Computed values

Crystal	Symmetry	Case	Functional	Remark	Result
norsethite MgBaC2O6	R-3c	under an applied pressure of 8 GPa	DFT (PBE)	-	reciprocal of the direction-averaged inverse hole effective mass 2.276 m_0
thortveitite-type In2Ge2O7	C2/m	-2% uniaxial strain along [010]	rev-vdW-DF2	doubtful	reciprocal of the direction-averaged inverse hole effective mass 1.197 m_0
TiZrHf2O8	P-42m	+2.4% (001) biaxial strain	DFT (PBEsol)	doubtful	reciprocal of the direction-averaged inverse hole effective mass 2.398 m_0
Li2SbNbO6	R-3	-1% [11-20] uniaxial strain	r2SCAN meta-GGA	doubtful	reciprocal of the direction-averaged inverse hole effective mass 2.048 m_0
SnNb2O6	P-3m1	-	r2SCAN meta-GGA	-	reciprocal of the direction-averaged inverse hole effective mass 1.608 m_0
ordered Sc0.5In0.5N	R-3m	-	DFT-LDA	-	reciprocal of the direction-averaged inverse hole effective mass 0.397 m_0; VRH shear modulus G 116.1 GPa; E_Hill 293.9 GPa; elastic stiffness constant C11 409.2 GPa; elastic stiffness constant C12 123.3 GPa
Hf2GeSiO8	Pm	-	SCAN	-	reciprocal of the direction-averaged inverse hole effective mass 1.786 m_0
ordered Hf0.5Zr0.5O2	P2_1/m	-1.5% (010) biaxial strain	WC	doubtful: the differences between the cells may be largely numerical noise or rounding	reciprocal of the direction-averaged inverse hole effective mass 1.171 m_0
Ga3PAs2	P3m1	under an applied pressure of 6 GPa	DFT-LDA	-	reciprocal of the direction-averaged inverse hole effective mass 0.162 m_0
BiAl2Se4	P4/nnc	-	MS2	-	reciprocal of the direction-averaged inverse hole effective mass 1.719 m_0
β-tridymite silicon dioxide	-	+2.4% (0001) biaxial strain	AM05	doubtful	reciprocal of the direction-averaged inverse hole effective mass 1.458 m_0
PbTiBa2O6	P4/mmm	-	DFT (PBE)	-	reciprocal of the direction-averaged inverse hole effective mass 1.323 m_0